Simulation summary

formula, system, method, result
cubic gallium phosphide, Nb at the Ga position (Nb_Ga), DD-RSH-CAM, "closest niobium–phosphorus distance, charge state -1 2.42 Å; off-center displacement of Nb (charge state -1) 0.11 Å"
c-boron phosphide, Nb at the B position (Nb_B), HSE06 hybrid DFT, "closest niobium–phosphorus distance, charge state +2 2.24 Å; off-center displacement of Nb (charge state +2) 0.87 Å; closest niobium–phosphorus distance, charge state +1 2.24 Å; off-center displacement of Nb (charge state +1) 0.98 Å; closest niobium–phosphorus distance, charge state 0 2.26 Å; off-center displacement of Nb (charge state 0) 0.19 Å"